Calculated properties

| formula | symmetry | theory | volume [Å³ per atom] |
|---|---|---|---|
| KSc2NbO6 | R3 | MACE-MPA-0 (machine-learned potential) | 13.3 |